DFT results

formula; space group; case; functional; combined contribution of all fluorine atoms to the net spin magnetisation [electrons]; combined contribution of all hafnium atoms to the net spin magnetisation [electrons]; combined contribution of all oxygen atoms to the net spin magnetisation [electrons]; combined contribution of all titanium atoms to the net spin magnetisation [electrons]; combined contribution of all zirconium atoms to the net spin magnetisation [electrons]
ordered Hf0.5Zr0.5O2; Pc; defect pair of a F-for-O substitution and a Ti-for-Hf substitution, polar orthorhombic polymorph, (001) planes occupied alternately by hafnium and zirconium, net charge +2, electron spin 1/2, at the oxygen position averaging 2.11 Å from 1 Hf and 2 Zr, symmetry close to C1; HSE06 hybrid DFT; 0.00; -0.01; 1.06; -0.04; -0.01